antiperovskite La$_3$SnC
functional: r2SCAN+rVV10
computed band gap: 0.00 eV

orthorhombic Al$_3$BN$_4$ [No. 31]
functional: DD-RSH-CAM
computed band gap: 6.71 eV

monoclinic AgAlSi$_2$O$_6$ [No. 15]
functional: DFT-HSE06
computed band gap: 4.87 eV

orthorhombic KGa$_3$O$_5$ [No. 19]
functional: DFT-HSE06
computed band gap: 4.27 eV

rhombohedral Cd$_2$SiO$_4$ [No. 148]
functional: DFT-HSE06
computed band gap: 3.45 eV

Tl2CdO2 [R-3m]
functional: DFT-HSE06
computed band gap: 1.15 eV

orthorhombic ScZr$_2$C$_2$N [No. 71]
functional: DFT-r2SCAN
computed band gap: 0.00 eV

Ge2Si17 [R3]
functional: DFT-HSE06
computed band gap: 1.11 eV

tetragonal CdBeSe$_2$ [No. 122]
functional: DD-r2SCANH with spin-orbit coupling
computed band gap: 3.16 eV

trigonal Rb$_4$Sc$_3$Sb$_3$Se$_8$ [No. 164]
functional: DFT-HSE06
computed band gap: 0.94 eV

MgMoTeO6 [P21212]
functional: DD-r2SCANH with spin-orbit coupling
computed band gap: 5.01 eV

orthorhombic SrUO$_4$ [No. 57]
functional: DD-r2SCANH with spin-orbit coupling
computed band gap: 4.27 eV

monoclinic RbLiNd$_2$Mo$_4$O$_{16}$ [No. 15]
functional: DFT-r2SCAN
remark: 4f levels left out
computed band gap: 3.74 eV

cubic LiAlC [No. 216]
functional: DFT-HSE06
computed band gap: 1.54 eV

hexagonal Li$_3$Ga$_7$Ge$_6$N$_{16}$ [No. 173]
functional: DFT-HSE06
computed band gap: 3.57 eV

Ca15Sc(BO3)(SeO3)15 [P1]
functional: r2SCANh
computed band gap: 4.84 eV

GdY6ScSi8O28 [P1]
functional: DFT-HSE06
computed band gap: 6.78 eV

orthorhombic Ca$_3$AlAs$_3$ [No. 62]
functional: DFT-HSE06
computed band gap: 1.35 eV

triclinic Li$_7$MgSi$_8$O$_7$N$_9$ [No. 1]
functional: DFT-HSE06
computed band gap: 5.63 eV

tetragonal CdIn$_2$SnP$_4$ [No. 82]
functional: DD-RSH-CAM with spin-orbit coupling
computed band gap: 1.18 eV

B20 ReSi
functional: DFT-HSE06
computed band gap: 0.00 eV
observed: band gap = 0 eV (FeSi type, a metal, no gap)

Sr3Sn2Se2S3 [R-3m]
functional: DFT-HSE06
computed band gap: 1.26 eV

orthorhombic Zn$_7$AlOF$_{15}$ [No. 25]
functional: r2SCAN+rVV10
computed band gap: 3.17 eV

hexagonal ScBeAlSiC$_3$ [No. 186]
functional: DFT-HSE06
computed band gap: 0.67 eV